According to DFT-r2SCAN, a TiGe2O6(110) slab (#58) has a surface energy of 1.2 J/m².
At the DFT-r2SCAN level, a Ga3Fe(111) slab (#136) (without spin polarization) shows a surface energy of 1.4 J/m².
At the DFT-r2SCAN level, a V2Ti2C3(101) slab (#12) shows a surface energy of 2.3 J/m².
According to r2SCAN+U, a Be3Cu2O5(102) slab (#119) (remark: may be polar) has a surface energy of 1.4 J/m².
According to DFT-r2SCAN, the (01-12) surface of Eu2Pd3Ag14 (R-3m) has a surface energy of 1.0 J/m².
According to DFT-r2SCAN, a Hf2N(01-13) slab (#164) has a surface energy of 2.4 J/m².
At the DFT-r2SCAN level, an Al5Rh3NiO(001) slab (#119) (without spin polarization) (remark: perhaps lowered by a distortion) shows a surface energy of 2.0 J/m².
At the DFT-r2SCAN level, the (113) facet of low cristobalite (SiO2) shows a surface energy of 1.8 J/m². In experiments on SiO2 (amorphous), the mean surface energy is 0.259 J/m² (296 K, surface in air, HF solution calorimetry).
At the DFT-r2SCAN level, a PbAl3CdAs5(100) slab (#1) shows a surface energy of 0.7 J/m².
According to r2SCAN+U, an AlFeLi2O4(011) slab (#7) (remark: may be polar) has a surface energy of 1.5 J/m².
At the DFT-r2SCAN level, the (111) surface of Hf3GeO8 (P-43m) shows a surface energy of 1.5 J/m².
According to DFT-r2SCAN, a PdCaSr(001) slab (#62) has a surface energy of 0.6 J/m².